DFT results

| Compound | System | Functional | Remark | Result |
|---|---|---|---|---|
| clean Cu(110) | butanethiol adsorbed, A = 1.08 nm² per cell | transition-state theory on rev-vdW-DF2//r2SCAN+rVV10 | this method missed its lab check on desorption | E_a(molecular desorption, 250 °C) in the Arrhenius rate law 0.98 eV; decadic logarithm of the molecular desorption rate constant in s⁻¹ at 150 °C 5.7; decadic logarithm of the molecular desorption rate constant in s⁻¹ at 250 °C 8.0; decadic logarithm of the molecular desorption rate constant in s⁻¹ at 350 °C 9.5; decadic logarithm of the molecular desorption rate constant in s⁻¹ at 450 °C 10.5 |
| clean Ru(0001) | bis(cyclopentadienyl)ruthenium adsorbed on a full inhibitor layer of butylphosphonic acid (bound by BuPO3H2 → PC4H10O3* + ½ H2; 5.7 per nm²), A = 1.57 nm² per cell | transition-state theory on r2SCAN+rVV10 | not checked against measurements; the reference layer relaxed to a lower form; with estimated vibrations | E_a(molecular desorption, 250 °C) in the Arrhenius rate law 0.56 eV; log10(A_des / s⁻¹) for molecular desorption at 250 °C 16.3; decadic logarithm of the molecular desorption rate constant in s⁻¹ at 150 °C 9.6; decadic logarithm of the molecular desorption rate constant in s⁻¹ at 250 °C 10.9; decadic logarithm of the molecular desorption rate constant in s⁻¹ at 350 °C 11.8 |
| amorphous SiO2 surface bearing 4.1 OH groups per nm² | Ge2H6 adsorbed, A = 1.45 nm² per cell | transition-state theory on optB88-vdW//r2SCAN+rVV10 | not checked against measurements; one patch of a glass that a learned potential made; the slab has a lower form | E_a(molecular desorption, 250 °C) in the Arrhenius rate law 0.62 eV; decadic logarithm of the molecular desorption rate constant in s⁻¹ at 150 °C 8.3; decadic logarithm of the molecular desorption rate constant in s⁻¹ at 250 °C 9.8; decadic logarithm of the molecular desorption rate constant in s⁻¹ at 350 °C 10.7; decadic logarithm of the molecular desorption rate constant in s⁻¹ at 450 °C 11.4 |
| amorphous Si3N4 with 4.3 NH2 and 4.3 NH per nm² | MoO2Cl2 adsorbed on a full inhibitor layer of 1,2,4-triazole (bound by triazole + NH2* → C2H2N3* + NH3; 3.4 per nm²), less one molecule per cell,, 1.16 nm² cell | transition-state theory on r2SCAN+rVV10 | not checked against measurements; one patch of a glass that a learned potential made; the slab has a lower form; with estimated vibrations | E_a(molecular desorption, 400 °C) in the Arrhenius rate law 1.46 eV; log10(A_des / s⁻¹) for molecular desorption at 400 °C 18.1; decadic logarithm of the molecular desorption rate constant in s⁻¹ at 250 °C 4.0; decadic logarithm of the molecular desorption rate constant in s⁻¹ at 400 °C 7.2; decadic logarithm of the molecular desorption rate constant in s⁻¹ at 550 °C 9.2 |